When the reaction O-Ga(NMe2)2* + NH3 → O-Ga(NH2)(NMe2)* + HNMe2 (co-reactant's ligand exchange; following O-H* + Ga(NMe2)3 → O-Ga(NMe2)2* + HNMe2; the grafted Ga is bonded to one O and one OH of the surface) on hydroxylated α-cristobalite SiO2(101) (single silanols, 4.9 OH/nm²) (periodic cell with a 1.63 nm² cross section) is calculated with HSE06-D3(BJ)//r²SCAN+rVV10 with a CCSD(T) cluster correction (remark: r2SCAN+rVV10 missed its lab check on barriers; a barrierless path may exist; a higher saddle may lie on the way; the path ends above the lowest product, and the step's own rise may be far lower; the saddle covers only a later part of the step), the overall barrier (largest rise from any state to a later one, desorption included) is 1.46 eV.